First-principles data

Within HSE, Pb1 Se3 Sn3 Te1 [Amm2, No. 38] (remark: doubtful: it includes the strain energy of another functional's geometry) is found to have an enthalpy of mixing ΔH_mix from the Cmmm end members PbSn3Te4 and PbSn3Se4 of 9.754 meV atom⁻¹.